Calculated properties

When a freestanding (001)-oriented monoclinic Hf0.5Zr0.5O2 (P21/c) thin film with a thickness of 6 cation layers (alternating Hf and Zr planes, 2 O per surface per 27 Å² cell replaced by 2 F each) is calculated with r²SCAN+rVV10 (remark: not checked against measurements), the spacing between cation layers 1 and 2 (counted from the surface, mean of both faces) is 2.630 Å, the spacing between cation layers 2 and 3 (counted from the surface, mean of both faces) is 2.594 Å and the spacing between cation layers 3 and 4 (counted from the surface, mean of both faces) is 2.596 Å.
We ran r²SCAN+rVV10 on a freestanding (111)-oriented monoclinic HfO2 (P21/c) thin film with a thickness of 10 cation layers (bare surfaces) (remark: not checked against measurements) and found that its spacing between cation layers 1 and 2 (counted from the surface, mean of both faces) is 2.803 Å, its spacing between cation layers 2 and 3 (counted from the surface, mean of both faces) is 2.814 Å, its spacing between cation layers 3 and 4 (counted from the surface, mean of both faces) is 2.812 Å, its spacing between cation layers 4 and 5 (counted from the surface, mean of both faces) is 2.810 Å and its spacing between cation layers 5 and 6 (counted from the surface, mean of both faces) is 2.810 Å.
When a nonpolar o-phase (Pbcn) ZrO2 (101) film with 8 layers of metal ions and vacuum on both sides (5.0 x 5.6 x 5.2 Å reference cell for hkl, uncovered surfaces) is calculated with r²SCAN+rVV10 (remark: not checked against measurements; the Pbcn crystal isn't quite a minimum; the film left that phase as it relaxed, and what it became depends on the search), the spacing between cation layers 1 and 2 (counted from the surface, mean of both faces) is 0.960 Å, the spacing between cation layers 2 and 3 (counted from the surface, mean of both faces) is 2.596 Å, the spacing between cation layers 3 and 4 (counted from the surface, mean of both faces) is 1.086 Å and the spacing between cation layers 4 and 5 (counted from the surface, mean of both faces) is 2.520 Å.